When Cs2Hg3Cl8 (space group C2/m) is calculated with r2SCAN+rVV10, the energy separation between the two highest valence bands is 0.09 eV.
We ran r2SCAN+rVV10 on Y$_{2}$I$_{3}$ (space group C2/m) and found that its energy separation between the two highest valence bands is 0.07 eV.